Calculated properties

Calculations on tetragonal PtTl2 in I4/mcm with PET-OMat-S (machine-learned potential) yield a B_0 of 57 GPa. Calculations on monoclinic ordered NbAs0.25P0.75 in Cc (Cc order with 50% unlike pairs) with PET-MAD-S 1.6 (machine-learned potential) yield a B_0 of 167 GPa. Calculations on monoclinic MnMoSi2 in P2_1 with MACE-MPA-0 (machine-learned potential) yield a B_0 of 159 GPa. With PET-OMat-S (machine-learned potential), we obtain for RuNi3GeSi3 in Pm a B_0 of 170 GPa. With PBE, we obtain for Cs2SnI6 double perovskite a B_0 of 7 GPa. Calculations on trigonal Te in P3_121 with r2SCAN+D3(BJ) yield a B_0 of 22 GPa. Measurements on Te (P3121) find a bulk modulus of 23 GPa (298 K, isothermal). With PBEsol, we obtain for tetragonal NiRu in P4/mmm a B_0 of 286 GPa. With SevenNet-0 (machine-learned potential), we obtain for Mg3S2Te in P3m1 a B_0 of 43 GPa. Calculations on tetragonal ordered Cs0.6Rb0.4Br0.4I0.6 in I4/mmm with PET-OMAD-S (machine-learned potential) yield a B_0 of 10 GPa. Calculations on ZnHgS2 in P4/mmm with PBE yield a B_0 of 75 GPa. Calculations on rhombohedral Mg3Zn4O7 in R3m with rigid-ion Morse (force field) yield a B_0 of 138 GPa. With PBEsol, we obtain for cubic Li2AuSn in F-43m (on the lattice of Li2AuGe) a B_0 of 126 GPa. With PET-MAD-S 1.6 (machine-learned potential), we obtain for trigonal AgAuCuIn in P3m1 a B_0 of 95 GPa. Calculations on tetragonal Ti2MnFe in P4/mmm with PET-OMat-S (machine-learned potential) yield a B_0 of 173 GPa. Calculations on orthorhombic Pb2GaNbO6 in Amm2 with PBEsol yield a B_0 of 127 GPa. Calculations on cubic InS in Fm-3m with SevenNet-l3i5 (machine-learned potential) yield a B_0 of 47 GPa.